Calculated properties

r²SCAN run on InB3SbAs3 (P1, #1) finished: shear modulus (Hill average) = 67.05 GPa, Young's modulus (Hill average) = 162.8 GPa, Poisson's ratio (Hill average) = 0.214, Vickers hardness (empirical estimate) = 10.12 GPa, longitudinal speed of sound in a polycrystal = 5.707 km/s, transverse speed of sound in a polycrystal = 3.442 km/s